Simulation summary

A (100)-oriented surface of monoclinic strontium orthovanadate (Sr3V2O8) (C2, monoclinic) (4.4 Å film) was studied in BLYP, where its IP equals 4.65 eV.